InGaAs2 (P3m1), (11-20) surface, 8.3 Å film | r2SCAN | mean NN distance: 2.483 Å | distance between the top and bottom atomic planes of the slab: 6.976 Å | min. internuclear distance: 2.410 Å
Cd2STe (P3m1, trigonal), (11-20) surface plane, 6.5 Å thin film | PBEsol | mean NN distance: 2.545 Å | distance between the top and bottom atomic planes of the slab: 5.011 Å | min. internuclear distance: 2.445 Å
YSc2In2N5 (Imm2, orthorhombic), (010) surface plane, 7.0 Å thin film | PBE | mean NN distance: 2.278 Å | distance between the top and bottom atomic planes of the slab: 4.771 Å | min. internuclear distance: 2.180 Å
Sr2Cu6P5 (I4/mmm), (101) surface, 12.2 Å film | PBE | mean NN distance: 2.456 Å | distance between the top and bottom atomic planes of the slab: 11.56 Å | min. internuclear distance: 2.294 Å
Al (aluminum), slab cut parallel to the (110) plane, thickness ≈ 10 Å, Cu substituted for the outermost Al | PBEsol | mean NN distance: 2.493 Å | out-of-plane distance between the outermost atoms: 7.457 Å | distance from a substituent to the closest unsubstituted atom of the slab: 2.384 Å
α-Ga2O3 (R-3c), (0001) surface, 9.0 Å film | PBEsol | mean NN distance: 1.880 Å | distance between the top and bottom atomic planes of the slab: 6.843 Å | min. internuclear distance: 1.782 Å
lautite (CuAsS), (100) surface plane, 5.6 Å thin film | LDA | mean NN distance: 2.205 Å | distance between the top and bottom atomic planes of the slab: 3.951 Å | min. internuclear distance: 2.184 Å
Sb2Se3 (Pnma), sheet, 3 layers | PBE+D3(BJ) | mean NN distance: 2.682 Å | out-of-plane distance between the outermost atoms: 17.07 Å | average spacing between neighboring layers: 5.915 Å